formula & space group & method & result \\
\hline
ZnPtPd2 & P4/mmm, No. 123 & r²SCAN & Pd 4d projected DOS at the Fermi level (states/eV per Pd atom) 1.14; Pt 5d projected DOS at the Fermi level (states/eV per Pt atom) 1.07; Zn 3d projected DOS at the Fermi level (states/eV per Zn atom) 0.017 \\
Ba3Mn2ScO9 & P-3m1 & HSE & maximum absolute local magnetic moment on Mn (atomic-sphere integration) 2.56 Bohr magnetons; maximum absolute local magnetic moment on O (atomic-sphere integration) 0.26 Bohr magnetons \\
Ir2Y7Se2 & Imm2, No. 44 & r²SCAN & formation enthalpy -1.16 eV/atom \\
SrCu4Zn8 & I4/mmm & r²SCAN & ε_2^inter(3 eV) 10; ε_2^inter(5 eV) 4.4 \\